Within PET-MAD-S 1.6 (machine-learned potential), Ga6BSb7 (R3m) is found to have an isotropic shear modulus μ (Hill approximation) of 33.27 GPa, a polycrystalline Young's modulus (Hill) of 82.63 GPa, a second-order elastic constant C11 of 100.0 GPa, a second-order elastic constant C12 of 31.45 GPa, a second-order elastic constant C13 of 25.02 GPa and a second-order elastic constant C33 of 117.2 GPa.
1T-PtSSe was studied in PBE+D3(BJ), where its isotropic shear modulus μ (Hill approximation) equals 47.88 GPa, its polycrystalline Young's modulus (Hill) equals 116.5 GPa, its second-order elastic constant C11 equals 211.3 GPa, its second-order elastic constant C12 equals 63.79 GPa, its second-order elastic constant C13 equals 39.25 GPa and its second-order elastic constant C33 equals 54.19 GPa.
Sc2LuAlO6 (#146) was studied in SevenNet-0 (machine-learned potential), where its isotropic shear modulus μ (Hill approximation) equals 81.11 GPa, its polycrystalline Young's modulus (Hill) equals 211.6 GPa, its second-order elastic constant C11 equals 308.6 GPa, its second-order elastic constant C12 equals 146.9 GPa, its second-order elastic constant C13 equals 116.9 GPa and its second-order elastic constant C33 equals 257.4 GPa.
Sc5Y2N7 (#12) was studied in PET-OMAD-S (machine-learned potential), where its isotropic shear modulus μ (Hill approximation) equals 145.2 GPa and its polycrystalline Young's modulus (Hill) equals 346.3 GPa.
YScInN3 (#156) was studied in PBE, where its isotropic shear modulus μ (Hill approximation) equals 95.27 GPa, its polycrystalline Young's modulus (Hill) equals 240.8 GPa, its second-order elastic constant C11 equals 329.2 GPa, its second-order elastic constant C12 equals 103.2 GPa and its second-order elastic constant C13 equals 84.51 GPa.
In2GaAlSb4 (#115) was studied in LDA, where its isotropic shear modulus μ (Hill approximation) equals 25.87 GPa, its polycrystalline Young's modulus (Hill) equals 66.40 GPa, its second-order elastic constant C11 equals 90.67 GPa, its second-order elastic constant C12 equals 23.64 GPa, its second-order elastic constant C13 equals 39.40 GPa and its second-order elastic constant C33 equals 74.21 GPa.
InGa2AlO6 (#146) was studied in MACE-MPA-0 (machine-learned potential), where its isotropic shear modulus μ (Hill approximation) equals 82.62 GPa, its polycrystalline Young's modulus (Hill) equals 215.9 GPa, its second-order elastic constant C11 equals 332.0 GPa, its second-order elastic constant C12 equals 152.4 GPa, its second-order elastic constant C13 equals 108.4 GPa and its second-order elastic constant C33 equals 285.4 GPa.
TiMoN2 (#164) was studied in PET-OMat-S (machine-learned potential), where its isotropic shear modulus μ (Hill approximation) equals 182.2 GPa, its polycrystalline Young's modulus (Hill) equals 454.2 GPa, its second-order elastic constant C11 equals 478.8 GPa, its second-order elastic constant C12 equals 153.4 GPa, its second-order elastic constant C13 equals 210.0 GPa and its second-order elastic constant C33 equals 624.2 GPa.